DFT results

* amorphous In-Ga oxide (In:Ga = 2:1), In atom (bonded to 5 O at 2.05 to 2.29 Å), defect-free, quenched sample 8: DFT-r2SCAN (remark: such values missed their lab check, which had only other elements; a learned potential made the glass) C_Q(¹¹⁵In) -251 MHz, electric-field-gradient (EFG) asymmetry η 0.62